- TaB$_2$ (tantalum diboride) (P6/mmm), Mn diffusing by the vacancy mechanism, on Ta's site, paired with a vacancy of Ta: PBEsol on r²SCAN geometries (remark: the same calculation in r2SCAN missed its lab check; an upper bound) activation energy of diffusion at a fixed vacancy concentration 5.24 eV
- RhAl (Pm-3m), Nb migration by the vacancy mechanism, on Rh's site, paired with a vacancy of Rh: RPBE on r²SCAN geometries (remark: the same calculation in r2SCAN missed its lab check; an upper bound) activation energy of diffusion at a fixed vacancy concentration 3.14 eV
- HfC (hafnium carbide) (Fm$\bar{3}$m), Cd diffusing by the vacancy mechanism, on C's site, paired with a vacancy of C: optB86b-vdW on r²SCAN geometries (remark: the same calculation in r2SCAN missed its lab check) activation energy of diffusion at a fixed vacancy concentration 3.64 eV
- RuAl (Pm-3m), Sb migration by the vacancy mechanism, starting from Sb on Ru's site and a vacancy of Ru, whose lowest pair has Sb moved to Al's site: PBEsol on r²SCAN geometries (remark: the same calculation in r2SCAN missed its lab check; may not be converged with the cell's size; an upper bound) activation energy of diffusion at a fixed vacancy concentration 2.28 eV